DFT results

A V_O× center (site 1 of 3) in orthorhombic CrO3 (Ama2) (32 atoms per supercell) was studied in r²SCAN+rVV10, where its mean outward shift of the defect site's first shell of neighbours equals 1.240 Å and its largest shift of a host atom equals 1.264 Å.

A V_O× center in low cristobalite (SiO2) (24 atoms per supercell) was studied in r2SCAN meta-GGA, where its mean outward shift of the defect site's first shell of neighbours equals -0.288 Å and its largest shift of a host atom equals 0.931 Å.

A V_K× center (9-fold site) in rhombohedral K4CdP2 (R-3m) (28 atoms per supercell) was studied in r2SCAN meta-GGA, where its mean outward shift of the defect site's first shell of neighbours equals -0.080 Å and its largest shift of a host atom equals 0.371 Å.

Within DFT (PBE), a neutral O vacancy (site 1 of 3) in SiGe3O8 (Immm) (36-atom cell) is found to have a mean outward shift of the defect site's first shell of neighbours of -0.043 Å and a largest shift of a host atom of 0.172 Å.

A V_Cd× center in trigonal ordered Cd0.5Mg0.5S (P3m1) (36 atoms per supercell) was studied in DFT (PBE), where its mean outward shift of the defect site's first shell of neighbours equals -0.028 Å and its largest shift of a host atom equals 0.102 Å.

A Cr_Mo× center in orthorhombic MoCr2Si6 (C222) (36 atoms per supercell) was studied in DFT (PBE), where its mean outward shift of the defect site's first shell of neighbours equals -0.042 Å and its largest shift of a host atom equals 0.049 Å.

An Al_Ga× center (site 2 of 2) in monoclinic In2Ga2AlAs5 (Cm) (30 atoms per supercell) was studied in r2SCAN meta-GGA, where its mean outward shift of the defect site's first shell of neighbours equals -0.004 Å and its largest shift of a host atom equals 0.005 Å.

Within r2SCAN meta-GGA, a V_Zn× center in spinel ZnCr2Se4 (28 atoms per supercell) is found to have a mean outward shift of the defect site's first shell of neighbours of -0.036 Å and a largest shift of a host atom of 0.071 Å.

A neutral C vacancy in CSi7 (Amm2) (32-atom cell) was studied in DFT (PBEsol), where its mean outward shift of the defect site's first shell of neighbours equals -0.038 Å and its largest shift of a host atom equals 0.267 Å.

Within DFT (PBEsol), a V_Ge× center (site 2 of 3) in trigonal SnSi3CGe3 (P3m1) (32 atoms per supercell) is found to have a mean outward shift of the defect site's first shell of neighbours of -0.294 Å and a largest shift of a host atom of 0.412 Å.

Within DFT (PBEsol), a Rh_Cu× center (site 1 of 2) in hexagonal IrRhCu6 (P-6m2) (24 atoms per supercell) is found to have a mean outward shift of the defect site's first shell of neighbours of 0.019 Å and a largest shift of a host atom of 0.039 Å.

Within DFT (PBEsol), a V_P× center (site 1 of 4) in monoclinic In5Ga2P7 (Cm) (28 atoms per supercell) is found to have a mean outward shift of the defect site's first shell of neighbours of -0.171 Å and a largest shift of a host atom of 0.496 Å.

A V_Te× center in monoclinic Ge4SSe2Te (Pm) (32 atoms per supercell) was studied in rev-vdW-DF2, where its mean outward shift of the defect site's first shell of neighbours equals -0.564 Å and its largest shift of a host atom equals 0.602 Å.

Within DFT (PBEsol), a V_Te× center in wurtzite MgTe (36 atoms per supercell) is found to have a mean outward shift of the defect site's first shell of neighbours of -0.393 Å and a largest shift of a host atom of 0.528 Å.

A V_Ti× center in trigonal HfTi2N3 (P-3m1) (24 atoms per supercell) was studied in DFT (PBEsol), where its mean outward shift of the defect site's first shell of neighbours equals 0.072 Å and its largest shift of a host atom equals 0.096 Å.

A V_Te× center (site 1 of 5) in triclinic Bi2Sb2STe5 (P1) (30 atoms per supercell) was studied in DFT (PBEsol), where its mean outward shift of the defect site's first shell of neighbours equals -0.111 Å and its largest shift of a host atom equals 0.407 Å.

A V_O× center (next to 2 Si and 1 Sn) in orthorhombic ordered Sn0.25Si0.75O2 (Cmmm) (24 atoms per supercell) was studied in r2SCAN meta-GGA, where its mean outward shift of the defect site's first shell of neighbours equals -0.087 Å and its largest shift of a host atom equals 0.504 Å.

A V_C× center (next to 4 Ta and 2 Zr) in tetragonal ZrTaC2 (P4/mmm) (biaxial ε∥ = -1.6% on (001), 32 atoms/cell) was studied in DFT (PBE), where its mean outward shift of the defect site's first shell of neighbours equals 0.095 Å and its largest shift of a host atom equals 0.124 Å.

A V_Nb× center in trigonal NbSi2 (P3_212) (27 atoms per supercell) was studied in r2SCAN meta-GGA, where its mean outward shift of the defect site's first shell of neighbours equals -0.062 Å and its largest shift of a host atom equals 0.158 Å.

Within r2SCAN meta-GGA, a V_Ni× center (10-fold site) in hexagonal Th2Ni17 (P6_3/mmc) (38 atoms per supercell) is found to have a mean outward shift of the defect site's first shell of neighbours of -0.043 Å and a largest shift of a host atom of 0.084 Å.

A neutral S vacancy in In4Se3S (P3m1) (32-atom cell) was studied in PBE+D3(BJ), where its mean outward shift of the defect site's first shell of neighbours equals -0.249 Å and its largest shift of a host atom equals 0.250 Å.

A V_S× center (site 5 of 7) in trigonal Ta3NbS7Se (P3m1) (36 atoms per supercell) was studied in PBE+D3(BJ), where its mean outward shift of the defect site's first shell of neighbours equals 0.238 Å and its largest shift of a host atom equals 0.564 Å.

A neutral O vacancy in xenotime YPO4 (I41/amd) (36-atom cell) was studied in r2SCAN meta-GGA, where its mean outward shift of the defect site's first shell of neighbours equals -0.154 Å and its largest shift of a host atom equals 0.161 Å.

Within DFT (PBEsol), a C_Ge× center (site 2 of 2) in trigonal PbGeC2 (P3m1) (32 atoms per supercell) is found to have a mean outward shift of the defect site's first shell of neighbours of -0.148 Å and a largest shift of a host atom of 0.553 Å.